DFT results

Formula  Symmetry  Theory  Remark  Result
Mg2BN2Cl  C2/c, #15  MACE-MPA-0 (machine-learned potential)  -  K0 67 GPa
Ta-In compound Ta3In  Pm-3n, #223  PET-OMat-S (machine-learned potential)  -  isotropic shear modulus μ (Hill approximation) 30.38 GPa; Hill Young's modulus EH 86.13 GPa; relative energy vs. the P4/mmm polymorph 58.32 meV atom⁻¹; ν_VRH 0.417; polycrystalline longitudinal sound velocity 3.843 km/s; polycrystalline shear wave velocity 1.447 km/s
calcium iridium aluminum silicide CaIrAl4Si2  P4/mmm, #123  r2SCAN meta-GGA  -  resistivity ρ at 300 K 29.2 μΩ cm
Co3ZnC  Pm-3m  HSE06 hybrid DFT  doubtful  ΔHf -0.03 eV per atom